Simulation summary

[SOGGA11-X] Li₇TaO₆ (R3): theoretical largest eigenvalue gap in the neighborhood of the Fermi level = 8.286 eV, theoretical energy gap between occupied and unoccupied states = 8.286 eV
[r2SCAN+SOC] HfZr₄CN₄(010) surface (Imm2), d_slab = 6.8 Å (remark: doubtful): electronic DOS in a window of about ±0.2 eV centered on the Fermi energy = 0.222 states/eV per atom
[LDA] CaZnPH(112̄0) surface (R3̄m), d_slab = 9.9 Å: conduction band minimum below the vacuum level = 2.90 eV
[LDA] BaCuSn (P6̄m2), Co_Cu, site fraction 1/8: electronic DOS in a window of about ±0.4 eV centered on the Fermi energy = 0.766 states/eV per atom, spin polarization near EF = -5.93 %, total spin moment ms of the cell = 2.003 μ_B, maximum atom-resolved spin moment = 1.166 μ_B
[GGA-PBEsol] Zr₂GaN(112̄0) surface (R3m), d_slab = 4.8 Å: work function Φ = 3.33 eV
[HISS] Sc6SbAs3S2 (P-1), Y substituting for Sc (next to 3 As, 2 S and 1 Sb), 1 in 18: electronic DOS in a window of about ±0.4 eV centered on the Fermi energy = 0.252 states/eV per atom
[r2SCAN+rVV10] Sn₃Ge₄C (P3m1): cell volume per atom = 23.7 Å^3/atom
[HSE] SnZnCrSe₄ (Imma), Ge_Sn, site fraction 1/4: electronic DOS in a window of about ±0.4 eV centered on the Fermi energy = 0.226 states/eV per atom, spin polarization near EF = 32.22 %, total spin moment ms of the cell = 11.16 μ_B, maximum atom-resolved spin moment = 3.146 μ_B
[HISS] Hf3Zr3TiN7 (I4mm), P substituting for N (site 5 of 7), 7.14% P: electronic DOS in a window of about ±0.4 eV centered on the Fermi energy = 0.288 states/eV per atom
[WC] CaLaPd4Ga2 (P-6m2), (11-20) surface, 10.9 Å film (remark: doubtful: it includes the strain energy of another functional's geometry): surface energy γ = 1.26 J/m^2
[GGA-PBEsol] InSbSe₃, V_Se× (next to 1 In and 2 Sb) in a sheet, 20-atom simulation cell: ionisation energy = 4.89 eV
[GGA-PBEsol] Pb₂HgF₆(001) surface (Immm), d_slab = 12.2 Å: conduction band minimum below the vacuum level = 3.46 eV
[r²SCAN] Na2LiTlCl6 (R3), neutral Cl vacancy (site 1 of 2), 40-atom cell: total spin moment ms of the cell = 1 μ_B, maximum atom-resolved spin moment = 0.278 μ_B
[r²SCAN] ScHfCo₂ (P4/mmm): lattice constant a = 3.153 Å, c-axis length = 6.319 Å, ρ = 9.023 g/cm³, ⟨dNN⟩ = 2.717 Å, smallest interatomic separation = 2.700 Å
[r2SCAN+rVV10] Ti3Ru (Immm), (010) surface, 8.9 Å film: work function Φ = 4.64 eV
[GGA-PBEsol] Sc₂VAlO₆ (R3), Ge_Al, site fraction 1/4: substitution energy = 4.28 eV
[GGA-PBEsol] Pt5Cu4 (P1), neutral Cu vacancy (site 2 of 4), 36-atom cell, Pt-rich: E_f = 1.18 eV
[GGA-PBEsol] Hf₃Zr₃GaBi₂ (P6̄2m): bulk modulus B0 = 116 GPa
[r2SCAN+D4] In₆AlPAs₆ (Imm2), S_As (site 3 of 3), site fraction 1/12: substitution energy = 0.04 eV
[GGA-PBEsol] NbMnAs (P-62m), (10-10) surface, 11.1 Å film (remark: not the ground state; doubtful): ⟨dNN⟩ = 2.475 Å, geometric slab thickness excluding atomic radii = 9.633 Å, smallest interatomic separation = 2.367 Å
[SevenNet-0+D3(BJ) (machine-learned potential)] Cd5S4Se (I-4): heat of formation = -0.65 eV atom⁻¹
[r2SCAN+SOC] ScIr₂Ga₇ (Fmmm): electronic DOS in a window of about ±0.4 eV centered on the Fermi energy = 0.394 states/eV per atom
[GGA-PBEsol] In3NPAs (Cm), neutral In vacancy (next to 2 N), 36-atom cell (remark: doubtful: the result may have an error that comes from the set-up or the analysis): average outward displacement of the defect's nearest neighbors = 0.680 Å
[PET-OMat-S (machine-learned potential)] MgLaIr2Ge2 (P-3m1), Ba substituting for La, 1 in 6: substitution energy = 1.32 eV